HSE06 (partly with r2SCAN force constants) + T-matrix and Boltzmann transport predicts that K replacing Ga in beta-Ga<sub>2</sub>O<sub>3</sub> (C2/m) (octahedral Ga site, charge -2, no free-carrier scattering, averaged over directions) (remark: the same calculation in r2SCAN missed its lab check on dopants that give free carriers; the defect's scattering is probably a little low) has a lattice thermal conductivity κ<sub>L</sub> (300 K, 1e17 defects/cm³) of 16.2 W m⁻¹ K⁻¹, a lattice thermal conductivity κ<sub>L</sub> (300 K, 1e18 defects/cm³) of 16.2 W m⁻¹ K⁻¹, a lattice heat conductivity for 1 × 10¹⁹ defects per cubic centimeter at 300 K of 15.8 W m⁻¹ K⁻¹, a phonon thermal conductivity at 300 K and a defect density of 1 × 10²⁰ cm⁻³ of 13.1 W m⁻¹ K⁻¹ and a k<sub>L</sub> (300 K, defect conc. 1e21 cm⁻³) of 7.28 W m⁻¹ K⁻¹.

DD-PBE0 on HSE06 geometries gives the Fe–O complex (Fe<sub>Ga</sub>–O<sub>N</sub>) in hexagonal GaN (charge +1, spin 5/2, about Cs symmetry, nucleus: Fe with 3 N at 1.94 Å and 1 O at 2.03 Å, part of the defect and with the most spin) (remark: transition-metal guests' couplings missed their lab check; the orbital term is left out, and may be large) an A<sub>iso</sub>(⁵⁷Fe) of -13.0 MHz and an iron-57 axial hyperfine constant (A∥ − A<sub>iso</sub>)/2 of -0.07 MHz.

r2SCAN+rVV10 with spin–orbit coupling predicts that Ga-for-Mo substitution in a freestanding 2H-phase MoTe<sub>2</sub> monolayer (remark: such values missed their lab check) has a (−2/−1) thermodynamic transition level above the valence band edge of 1.19 eV, a (−2/−1) thermodynamic transition level below the conduction band edge of -0.15 eV and a Fermi-level position of the -1/-2 charge-state transition, with the vacuum level as zero of -3.75 eV.

a mean-field microkinetic model on optB88-vdW//rev-vdW-DF2 (worse than guessing on published processes) predicts that thermally activated ALD of ruthenium on Ru(10-15) using Ru(η5-C5H4Et)(η5-2,4-Me2C5H5)/H<sub>2</sub>O cycles (doses: 10 Pa for 2 s then 100 Pa for 10 s, with 5 s purges, dmpd: 2,4-dimethylpentadienyl) (remark: this model missed its lab check; every site acts as a step edge in the model; the precursor already loosens a ligand as it lands; the model has no sink for the precursor's carbon, so any that stays limits growth) has an onset temperature of the ALD window in a scan from 50 to 400 °C of 225 °C.

RPBE on rescaled r2SCAN geometries predicts that an unsupported (100) film with a thickness of 1.28 nm, made of NiSi (Pnma) (20 atomic layers, both faces Si-terminated and cut 0.87 Å above the next Ni layer, with 5.4 H atoms/nm² adsorbed in an ordered layer on the top face, 300 K, current along [001]) (remark: not checked against measurements) has a G<sub>ball</sub>/W (ΔE<sub>F</sub> = -0.2 eV) of 4.98 G₀/nm, a G<sub>ball</sub>/W (ΔE<sub>F</sub> = -0.1 eV) of 5.04 G₀/nm, a G<sub>ball</sub>/W (ΔE<sub>F</sub> = +0.1 eV) of 5.07 G₀/nm and a G<sub>ball</sub>/W (ΔE<sub>F</sub> = +0.2 eV) of 6.31 G₀/nm.

rev-vdW-DF2 gives the reaction HfH(NH2)(Cp)* → Hf(NH2)(Cp)* + H* on Hf/N-terminated HfN(100) (remark: this method missed its lab check) an activation energy from the adsorbed reactant of 1.02 eV.

TASK predicts that Zn on In's site with added H near the interface of amorphous HfO2 on amorphous In2O3 (3.1 Å into the amorphous In2O3 from interface 1) (remark: one site in one model; the glass itself may hold the carrier; involves a charge at which the stack's own anions bond to each other; its depth differs with its charge; the same calculation in HSE06 missed its lab check) has a +2/0 CTL referenced to the VBM of amorphous In<sub>2</sub>O<sub>3</sub> of 0.42 eV.

r2SCAN predicts that an In atom (bonded to 6 O; 2.53 Å from the defect) at an O vacancy (charge +2; the missing O was bonded to 4 In; nearest metals In at 2.4 Å, In at 2.4 Å, In at 2.4 Å, In at 2.5 Å and In at 3.1 Å) in amorphous In<sub>2</sub>O<sub>3</sub> (remark: not checked against measurements; a learned potential made the glass; without the cell's charged background, about 0.2 eV higher per unit of positive charge; with the core hole its sign may differ) has a ΔE<sub>B</sub>(In 1s, initial state) with respect to the pristine-film In average of 0.23 eV and an In 1s BE shift (initial state only, same atom, defective minus pristine) of 0.11 eV.

PBEsol on HSE06 geometries predicts that Tc on Ge's site in rutile GeO2 (P42/mnm) (charge +2, spin 1/2, about D2h symmetry, nucleus: O with 3 Ge at 1.88 to 1.93 Å, 3.33 Å from the atom with the most spin, mean of 4 alike) has a Fermi contact hyperfine coupling a<sub>iso</sub> of ¹⁷O of -0.71 MHz, an A<sub>dip</sub>(¹⁷O) (A∥ = A<sub>iso</sub> + 2A_dip) of -0.34 MHz, an e²qQ/h for ¹⁷O of 7.66 MHz and a local spin population from Voronoi analysis of 0.001 electrons.

r2SCAN ΔSCF predicts that the O–Se complex (O<sub>S</sub>–Se<sub>S</sub>) in molybdenite (MoS<sub>2</sub>) (P6<sub>3</sub>/mmc) (2H polytype, at the measured lattice, charge 0, atom: Mo with 1 O at 2.06 Å, 4 S at 2.39 to 2.41 Å and 1 Se at 2.52 Å, 2.1 Å from the defect) (remark: such values missed their lab check, which had only other elements) has a Mo 3d core-level shift relative to the perfect crystal of 0.17 eV, an initial-state contribution to the Mo 3d core-level shift relative to the perfect crystal of 0.19 eV and a final-state term of the Mo 3d CLS (referenced to the defect-free bulk) of -0.02 eV.

rev-vdW-DF2//r2SCAN+rVV10 predicts that the reaction Ti(OiPr)4 → Ti(OiPr)3* + OiPr* (dissociative adsorption) on clean (-111) face of m-ZrO<sub>2</sub> (1.33 nm² cell) (remark: r2SCAN+rVV10 missed its lab check on barriers; a higher saddle may lie on the way; the saddle covers only a later part of the step; the saddle covers only part of the step) has an activation energy of the backward reaction of 0.41 eV.

r2SCAN gives an O atom (bonded to 3 In at 2.08 to 2.13 Å) in amorphous multicomponent oxide with In, Ga and Zn cations in a mole ratio of 2:1:3 (defect-free, quenched sample 5) (remark: such values missed their lab check; a learned potential made the glass) a ¹⁷O quadrupolar coupling constant C_Q of 5.83 MHz and a quadrupolar asymmetry of 0.39.

r2SCAN with a full core hole predicts that an O atom (neighbours Zn at 1.89 Å (which has 3 O), Zn at 1.94 Å (4 O), Zn at 1.98 Å (4 O), Zn at 2.00 Å (4 O); 3.04 Å from the defect) at an O vacancy (charge +2; the missing O was bonded to 1 In and 3 Zn; nearest metals Zn at 2.4 Å, Zn at 2.5 Å, Zn at 2.7 Å, Zn at 3.1 Å and In at 3.1 Å) in amorphous In-Zn oxide (In:Zn = 1:5) (1 eV broadening, energy scale calibrated to ZnO's measured peak) (remark: not checked against measurements; a learned potential made the glass; includes a lasting rearrangement of the glass) has an O K-edge absorption cross section at the 1st of 2 peaks of 0.69 Mb and an O K-edge absorption cross section at the 2nd of 2 peaks of 1.07 Mb.

PBEsol ΔSCF on r2SCAN+rVV10 geometries predicts that an O atom (bonded to H and C) of intact adsorbed acetic acid on Pd(111) (clean surface) (coverage 0.95 per nm²) has a binding energy of the O 1s photoemission line (zero at the Fermi level, calibrated using one measured line) of 532.86 eV.

LDA gives perovskite SrHfO<sub>3</sub>:Mg,W (1 Mg_Hf + 1 W_Hf per 8 f.u.) (lowest arrangement found, stress-free, space group P-1, pseudocubic axes a ≤ b ≤ c) (remark: the same calculation in r2SCAN+rVV10 missed its lab check) a soft phonon frequency for polarization along a of 144 cm-1, an ω<sub>soft</sub> (E ∥ b) of 174 cm-1, an ω<sub>soft</sub> (E ∥ c) of 136 cm-1, a fractional soft-mode contribution to ε<sub>ion</sub> along a of 0.14, a soft-mode fraction of the ionic dielectric constant along b of 0.17 and a c-axis soft-mode contribution normalized to the c-axis ionic dielectric constant of 0.18.

PBEsol predicts that the band of the torsion of OH bonded to Al (6 modes per cell) on AlN(10-10), with one OH on each top Al and one H on each top N (0.9 nm² cell) (remark: not checked against measurements; less sure, as it couples to atoms that were held) has an I<sub>IR</sub> per cell (E ⊥ surface) of 0.1 km/mol.

r2SCAN ΔSCF on r2SCAN+rVV10 geometries predicts that an N atom (in C4H12NSi; bonded to 2 C and Si) of the adsorbed product of the step Ge-H* + SiH2(NEt2)2 → Ge-SiH2(NEt2)* + HNEt2 on Ge(100)-(2×1) with the dangling bond of every dimer atom saturated by one H (coverage 0.78 per nm²) (remark: not checked against measurements; the product may have lower forms) has a N 1s ΔE<sub>B</sub> vs. gas-phase BDEAS N bonded to 2 C and Si of -0.71 eV, an initial-state part of the N 1s shift (relative to N bonded to 2 C and Si in gaseous SiH2(NEt2)2) of 0.77 eV and a final-state (screening) part of the N 1s shift (relative to N bonded to 2 C and Si in gaseous SiH2(NEt2)2) of -1.48 eV.

RPBE gives one Co atom coadsorbed with 0.25 monolayer of Cl on Rh(111) (remark: the same calculation in r2SCAN+rVV10 missed its lab check on metal adatoms; the added element's arrangement is assumed) an adatom adsorption energy, E<sub>ads</sub> = E(slab+atom) − E(slab) − E(atom) of -3.582 eV.

r2SCAN-D4/SMD//B3LYP-D4 gives HCl-mediated Al–O bond scission in [Al(OH)<sub>3</sub>–OSi(OH)<sub>3</sub>]⁻ (Al silicate cluster model) in water (3 further explicit waters, etchant at 1 mol/L, its parts already together, a path on which the metal first binds the new group) (remark: this method missed its lab check; includes the metal's uptake of water; the metal may hold too few waters; forms with a further bridge, which can be much lower, were left out) a free energy of TS1 (Al–Cl formation with H transfer) relative to the isolated reactants at 25 °C of 6.6 kJ/mol.

PBEsol predicts that the band of the antisymmetric N-H stretch of weakly hydrogen-bonded NH2 bonded to Si (one mode per cell) at the reacting site after the step N-H* + SiMe3(NMe2) → N-SiMe3* + HNMe2 on Si<sub>3</sub>N<sub>4</sub> (amorphous, surface NH<sub>2</sub>: 4.3 nm⁻², surface NH: 4.3 nm⁻²) (1.2 nm² cell) (remark: not checked against measurements; one small patch, and a learned potential made the glass; the product may have lower forms) has an I<sub>IR</sub> per cell (E ⊥ surface) of 1.8 km/mol.

optB88-vdW//rev-vdW-DF2 gives the reaction Ti(NH3)CpCl* → Ti(NH3)(Cp)* + Cl* on N/Ti-terminated TiN(100) (remark: this method puts whole depositions too far uphill) a reaction energy at infinite separation of the adsorbed species of 0.80 eV.

transition-state theory with Eckart tunneling on PW6B95-D3(BJ)//ωB97X-D3(BJ) predicts that the gas-phase protolysis Cu(hfac)(cod) + HI → Cu(cod)I + Hhfac (Hhfac: hexafluoroacetylacetone (enol), cod: 1,5-cyclooctadiene, hfac: hexafluoroacetylacetonate) (remark: the same calculation in ωB97M-V missed its lab check on rates) has a log10 of the high-pressure-limit rate constant (cm³ molecule⁻¹ s⁻¹) at 100 °C of -14.9, a log10 of the high-pressure-limit rate constant (cm³ molecule⁻¹ s⁻¹) at 200 °C of -14.6, a log10 of the high-pressure-limit rate constant (cm³ molecule⁻¹ s⁻¹) at 300 °C of -14.5 and a log10 of the high-pressure-limit rate constant (cm³ molecule⁻¹ s⁻¹) at 400 °C of -14.3.

r2SCAN ΔSCF on r2SCAN+rVV10 geometries gives a surface As atom (bonded to 2 Ga and In, and to C of the adsorbate; 0.4 Å below the adsorbate-free surface's top heavy atom) beside intact adsorbed hexafluoroacetylacetone (enol) on bare In<sub>0.5</sub>Ga<sub>0.5</sub>As(110) surface (coverage 0.69 per nm²) (remark: its lab check passed, but had no case like this; the alloy is an ordered stand-in) an arsenic 3d5/2 core-electron binding energy shift (ΔCEBE) from the same level in the substrate of 0.71 eV, an initial-state contribution to the substrate-referenced arsenic 3d5/2 binding-energy shift of 0.59 eV and a ΔBE_final(As 3d5/2) vs. substrate peak of 0.12 eV.

DD-r2SCAN predicts that Al on Ti's site in tetragonal SrTiO3 (I4/mcm) (net spin 2 μB at charge +1 and 1 μB at charge 0) (remark: one charge is never the lowest (negative U); depends on the cell's size; the host itself traps this carrier about as well; may include a distortion of the host itself) has a (0/+1) thermodynamic transition level above the valence band edge of 0.58 eV and a (0/+1) thermodynamic transition level below the conduction band edge of 3.17 eV.